Calculated properties

Crystal & Symmetry & System & Method & Remark & Result \\
\hline
Hf3IrAu2Al3 & P-62m & (10-10) surface, 17.3 Å film & r2SCAN+SOC & - & DOS within ~0.2 eV of E$_{F}$ 0.460 states/eV per atom \\
ZnGa$_{3}$Al$_{12}$ & P4/mmm, tetragonal & neutral missing Ga atom (site 2 of 2), 32-atom supercell, elemental reference states & HSE06 & doubtful: it includes the strain energy of another functional's geometry & formation energy E$_{f}$ 0.28 eV \\
Zr$_{4}$NS & - & (110) slab, film thickness ca. 8 Å, Miller indices {100} referred to the underlying tetragonal lattice & HSE06 & - & calculated band-gap energy 0.00 eV \\
Ge5Si7 & Pmm2 & - & SevenNet-0 (machine-learned potential) & - & bulk modulus 75 GPa \\
beta1-Cu$_{3}$Al & - & substitutional Sc impurity at the Al site, site fraction 1/8 & MS-PBEl & - & DOS within ~0.4 eV of E$_{F}$ 0.288 states/eV per atom \\
Mn$_{3}$Re$_{3}$Cd$_{2}$Ge$_{4}$ & Cmmm, orthorhombic & - & r2SCAN+rVV10 & - & formation energy from the elements 0.16 eV atom⁻¹ \\
Fe$_{4}$IrCoSi$_{2}$ & P$\bar{4}$m2, tetragonal & substitutional Al impurity at the Si site, site fraction 1/8 & HSE06 & doubtful: it includes the strain energy of another functional's geometry & energy of substitution -0.05 eV \\
TiPt$_{8}$ & - & (100) slab, approximately 8 Å thick, with Ni on the outermost Pt sites & GGA-PBEsol & - & net magnetic moment μ 0.28 μ_B/atom \\
CdInAsS & R3m & Cu substituting for Cd, 1 in 7 & LDA & doubtful: it includes the strain energy of another functional's geometry & energy of substitution 1.14 eV \\
RbNbS$_{3}$ & Cmc2$_{1}$, orthorhombic & - & GGA-PBEsol & - & unit cell dimension a 7.024 Å; b lattice parameter 12.13 Å; unit-cell edge length c 5.885 Å; ρ 3.637 g/cm3; mean nearest-neighbor separation 2.539 Å; minimum nearest-neighbour distance 2.259 Å \\
TiTaMoRu & F$\bar{4}$3m, cubic & substitutional Sc impurity at the Ta site, site fraction 1/8 & r2SCAN+D3(BJ)-ATM & - & energy of substitution 0.98 eV \\
CsSc$_{2}$F$_{7}$ & Cmmm, orthorhombic & - & HSE06 & - & calculated widest gap in the density of states around E$_{F}$ 7.931 eV; calculated energy gap between occupied and unoccupied states 7.931 eV \\
Rb4CaCdSn2 & C2/m & - & PET-OMAD-S (machine-learned potential) & - & arithmetic mean of the Voigt and Reuss shear moduli 5.95 GPa; Young's modulus (Voigt–Reuss–Hill average) 15.27 GPa; maximum phonon frequency at Γ (simulation cell) 212.6 cm^-1; Rb$_{2}$CdSn–Rb$_{2}$CaSn mixing energy (Cmcm endmembers as reference) -20.93 meV atom⁻¹; Hill-averaged Poisson ratio 0.284; longitudinal acoustic velocity (polycrystalline average) 2.373 km/s \\
(110) B2 MgTb surface & - & thickness t = 8.0 Å & GGA-PBEsol & - & WF 3.43 eV \\
(111) CaTl$_{3}$ surface & Pm$\bar{3}$m, cubic & thickness t = 16.5 Å & HSE06 & doubtful: it includes the strain energy of another functional's geometry & surface energy γ 0.40 J/m2 \\
La$_{2}$TaNbO$_{8}$ & C2, monoclinic & neutral Ar at an interstitial site, 24-atom supercell, elemental reference states & GGA-PBEsol & - & formation energy E$_{f}$ 4.34 eV \\
NbW$_{3}$S$_{3}$Se$_{5}$ & Pm, monoclinic & substitutional P impurity at the S site (site 2 of 3), site fraction 1/6 & r2SCAN+SOC & doubtful: it includes the strain energy of another functional's geometry & energy of substitution 1.72 eV \\
Hf2TiSi2 & P4/mbm & (100) surface, 10.1 Å film & r²SCAN & - & mean nearest-neighbor separation 2.569 Å; separation of the film's two opposite outermost atomic planes 8.913 Å; minimum nearest-neighbour distance 2.404 Å \\
MgCo$_{4}$Sn$_{6}$ & I$\bar{4}$2m, tetragonal & - & SevenNet-l3i5 (machine-learned potential) & - & volume 18.8 Å³/atom \\
(110) Rh$_{2}$NiAl surface & Fm$\bar{3}$m, cubic & thickness t = 6.2 Å & GGA-PBEsol & - & WF 5.00 eV \\
InN & F-43m & W substituting for In, 1 in 27 & r²SCAN & doubtful & net magnetic moment of the simulation cell (spin only) 0.314 μB; maximum local spin moment 0.083 μB \\
Zr$_{4}$CuSe$_{4}$S$_{4}$ & F$\bar{4}$3m, cubic & - & r²SCAN & - & formation energy from the elements -1.57 eV atom⁻¹ \\
Mg2LaZn4 & I4/mmm & - & SevenNet-l3i5 (machine-learned potential) & - & volume 19.9 Å³/atom \\
InGa$_{7}$P$_{8}$ & Amm2, orthorhombic & substitutional Se impurity at the P site (site 3 of 4), site fraction 1/16 & GGA-PBEsol & - & energy of substitution 0.65 eV \\